compound  symmetry  method  remark  result
AlInCu₂Pd₂Hf₂  P4̄m2, no. 115  r2SCAN  -  imaginary dielectric function ε2 (interband only) at 0.5 eV 18; imaginary dielectric function ε2 (interband only) at 0.75 eV 21; imaginary dielectric function ε2 (interband only) at 1 eV 31; imaginary dielectric function ε2 (interband only) at 1.25 eV 31; imaginary dielectric function ε2 (interband only) at 1.5 eV 26; imaginary dielectric function ε2 (interband only) at 2 eV 13
Ag₂TeSe₂S  Cmc2₁, no. 36  r²SCAN+rVV10  -  Vzz(Ag) 7.50 ×10²¹ V/m²; asymmetry parameter of the electric field gradient at Ag 0.66; Vzz(Te) -37.8 ×10²¹ V/m²; asymmetry parameter of the electric field gradient at Te 0.11; Vzz(Se) 38.6 ×10²¹ V/m²; asymmetry parameter of the electric field gradient at Se 0.07
In5Ge  Cmmm  r2SCAN  -  Vzz(Ge) 1.03 ×10²¹ V/m²; asymmetry parameter of the electric field gradient at Ge 0.02; absolute value of the nuclear quadrupole coupling constant of germanium 4.90 MHz; highest pure quadrupole resonance frequency of germanium 0.816 MHz
La₂Au₃Al₄Sb (lanthanum gold aluminum antimonide)  P4̄m2, no. 115  r2SCAN  -  imaginary dielectric function ε2 (interband only) at 3 eV 14; imaginary dielectric function ε2 (interband only) at 5 eV 7.8
K₂CeMnO₄ (potassium cerium manganese oxide)  P2/m, no. 10  r²SCAN+U  -  Ce–O nearest-neighbor distance 2.19 angstrom; Mn–O nearest-neighbor distance 2.24 angstrom; K–O nearest-neighbor distance 2.70 angstrom
LaRhAs (lanthanum rhodium arsenide)  P6₃/mmc, no. 194  r2SCAN  -  hyperbolic bandwidth 0.00 eV; average interband ε₂ between 800 and 2500 nm 24
TiNi4Pt  F-43m  r2SCAN  -  number of electrons in occupied 3d states per Ti atom 2.9; barycentre of the filled part of the Ti 3d band referenced to the Fermi energy -2.35 eV; number of electrons in occupied 3d states per Ni atom 8.8; barycentre of the filled part of the Ni 3d band referenced to the Fermi energy -2.06 eV; number of electrons in occupied 5d states per Pt atom 9.0; barycentre of the filled part of the Pt 5d band referenced to the Fermi energy -3.58 eV
DyMg  Pm-3m  r2SCAN  -  CIE 1976 lightness 79; CIELAB red-green coordinate a* 3; yellowness (b*) -2; chroma (C*ab) 3
TbK₂IO₆  Fm3̄m, no. 225  r2SCAN  -  I–O nearest-neighbor distance 1.88 angstrom; Tb–O nearest-neighbor distance 2.25 angstrom; K–O nearest-neighbor distance 2.92 angstrom
RbH₃P₂O₆  P1̄, no. 2  r²SCAN shifted to the HSE06 gap  -  long-wavelength index of refraction 1.56; electronic part of the relative permittivity (εel) 2.43; optical constant n at 589 nm 1.57; double refraction at long wavelengths 0.036; birefringence value (Δn) at λ = 589 nm 0.037; Abbe number 64
Cr-Pd-Al compound CrPd₆Al  Cmmm, no. 65  r2SCAN  -  calculated energy gap 0.00 eV
Y-Ni-Cu compound Y₂NiCu  Amm2, no. 38  r2SCAN  metallic, and in good metals electrons carry most of the heat  electronic thermal conductivity from the Wiedemann–Franz law at 300 K 30 W m-1 K-1; bulk/shear modulus ratio 3.18; compressional wave velocity 4.23 km s⁻¹; vt 1.99 km s⁻¹; Debye-averaged speed of sound 2.24 km s⁻¹; characteristic Debye temperature Θ 243 K; minimum lattice thermal conductivity κ_min 0.61 W m-1 K-1
Sc-Ti-In compound ScTi₅In₂  Amm2, no. 38  r2SCAN  -  Ti–Ti nearest-neighbor distance 2.80 angstrom; Sc–In nearest-neighbor distance 2.95 angstrom; Ti–In nearest-neighbor distance 2.96 angstrom
La₂IrAgC (lanthanum iridium silver carbide)  P4/mmm, no. 123  r2SCAN  -  imaginary dielectric function ε2 (interband only) at 0.5 eV 22; imaginary dielectric function ε2 (interband only) at 0.75 eV 26; imaginary dielectric function ε2 (interband only) at 1 eV 20; imaginary dielectric function ε2 (interband only) at 1.25 eV 16; imaginary dielectric function ε2 (interband only) at 1.5 eV 21; imaginary dielectric function ε2 (interband only) at 2 eV 14
CsHB₂P₂O₉  P2₁/c, no. 14  r2SCAN  -  number of electrons in occupied 5p states per Cs atom 6.0; DOS-weighted average of E − E_VBM over occupied Cs 5p states -5.48 eV; number of electrons in occupied 1s states per H atom 0.4; DOS-weighted average of E − E_VBM over occupied H 1s states -7.83 eV; number of electrons in occupied 2p states per B atom 1.1; DOS-weighted average of E − E_VBM over occupied B 2p states -6.24 eV
Ca-Au-In compound Ca₃Au₂In₉  Immm, no. 71  r2SCAN  -  ΔHf -0.45 eV/atom